DFT results

## rhombohedral BaAl2ZrO6 (R32)
DFT-PBEsol results
hole effective mass (harmonic mean over directions): 1.026 m₀